1. wz-Al<sub>0.67</sub>Sc<sub>0.33</sub>N:Zn,Si with 4.17% Zn and 4.17% Si as percentages of all cation sites, cell and ions relaxed to zero stress, single Al<sub>28</sub>Sc<sub>16</sub>Si<sub>2</sub>Zn<sub>2</sub>N<sub>48</sub> SQS cell: r2SCAN (remark: the same calculation in r2SCAN+rVV10 missed its lab check) square of the thickness-mode electromechanical coupling factor k<sub>t</sub> 18.4 %
2. CH<sub>3</sub>-covered Rh(211), supercell area of 1.07 nm²: rev-vdW-DF2 (remark: at best metastable in rev-vdW-DF2) work function of the adsorbate-covered surface at 11.2 per nm² 4.51 eV, mean Bader charge per adsorbate at 11.2 per nm² -0.17 e
3. rutile TiO2 with 2 Lu for Ti and 1 O vacancy in 12 formula units, lowest arrangement found, stress-free, space group Pm, the ideal rutile cell's axes a ≤ b: PBEsol (remark: not checked against measurements; the rutile cell can't hold a distortion that may lower it; the cell is polar, so this may be a frozen ferroelectric's response; undoped rutile TiO2 comes out much too soft; includes local shifts around the defects) ionic polarization calculated from formal charges 8.7 μC cm⁻²
4. pair of neutral Ti and Lu atoms in vacuum, lowest-energy state found, with respect to the isolated atoms: scalar-relativistic PBE0 (remark: not checked against measurements) potential energy of interaction with the atoms 0.3 Å apart 8793.0 eV, potential energy of interaction with the atoms 0.35 Å apart 5849.7 eV, potential energy of interaction with the atoms 0.4 Å apart 3987.6 eV, potential energy of interaction with the atoms 0.45 Å apart 2765.8 eV, potential energy of interaction with the atoms 0.5 Å apart 1966.7 eV, potential energy of interaction with the atoms 0.6 Å apart 1066.1 eV
5. dissociative ionization of gaseous Zr(NH<sub>2</sub>)<sub>4</sub> by electron impact to give Zr(NH<sub>2</sub>)<sub>3</sub> + NH<sub>2</sub>⁺ + 2 e⁻: B2GP-PLYP-D3(BJ)//ωB97X-D3(BJ) (remark: not checked against measurements) thermochemical reaction threshold ΔE(0 K) 15.34 eV
6. one N atom replacing one O atom in a-InGaZnO<sub>4</sub> cooled at a rate of 3 K ps⁻¹, in place of O that had bonds to Ga (1.85 Å), Zn (1.96 Å) and In (2.16 and 2.38 Å), n-type limit (E<sub>F</sub> at CBM), ½N<sub>2</sub> and ½O<sub>2</sub> reservoirs: HISS (remark: a learned potential made the glass; not checked against measurements, and a related check on crystals missed; one site in one model) E<sub>form</sub>, charge state +1 6.50 eV, E<sub>form</sub>, charge state -1 3.10 eV
7. polar orthorhombic (Pca21) ZrO2 with Tm on 12.5% of the cation sites and compensating vacancies on 3.12% of the O sites, stress-free, one quasi-random Zr28Tm4O62 cell: HSE06 (remark: not checked against measurements; the polar phase is strongly distorted) ⟨ε<sub>∞</sub>⟩ 4.54
8. 4H-SiC [#186], substitutional beryllium impurity at the carbon site, at a cubic (k) C lattice site, total spin moment 1 μB in the -1 charge state and 0 μB in the -2 charge state: HISS (remark: the same atoms are lower as another defect; such values missed their lab check) relaxation energy in charge state -1, from the equilibrium geometry of charge state -2 0.46 eV, S<sub>HR</sub> in charge state -1, from the geometry of charge state -2 7.1, effective phonon energy ħΩ in charge state -1, along the -1/-2 configuration coordinate 58 meV, relaxation energy in charge state -2, from the equilibrium geometry of charge state -1 0.46 eV, S<sub>HR</sub> in charge state -2, from the geometry of charge state -1 7.0, effective phonon energy ħΩ in charge state -2, along the -1/-2 configuration coordinate 58 meV